DFT results

Calculations on Al<sub>3</sub>Zr<sub>2</sub> [Fdd2] with r2SCAN meta-GGA yield a R(589 nm) of 51.02 %, a refractive index at 589 nm of 3.355, an extinction coefficient k at 589 nm of 2.903, a refractive index at 193 nm of 1.675 and an extinction coefficient k at 193 nm of 2.733.
Calculations on CrB-type niobium monoboride (+3% biaxial strain in (010), no Poisson relaxation) with DFT (PBEsol) yield a R(589 nm) of 51.85 %, a refractive index at 589 nm of 3.186, an extinction coefficient k at 589 nm of 2.990, a refractive index at 193 nm of 1.798 and an extinction coefficient k at 193 nm of 2.381.